Computed values

When a free-standing (010) film of 6 cation layers cut from polar orthorhombic (Pca21) HfO2 (polar axis c, with 1 × (O added as a peroxide) on each face per 26 Å² cell) is calculated with r2SCAN+rVV10 (remark: not checked against measurements), the tensile (+) or compressive (−) surface stress along the cell's 5.04 Å axis is 3.89 N/m, the surface stress ⊥ 5.04 Å cell edge (+ tensile, − compressive) is 3.84 N/m and the shear surface stress along the 5.04 Å cell edge (absolute value) is 3.40 N/m.